First-principles data

formula	space group	theory	result
tetragonal As3MnNi4Y2	P-4m2, No. 115	MACE-MPA-0 (machine-learned potential)	volume 15.9 Å³ per atom
tetragonal B2CSe	I-42d, No. 122	MS2	calculated smallest direct gap 1.196 eV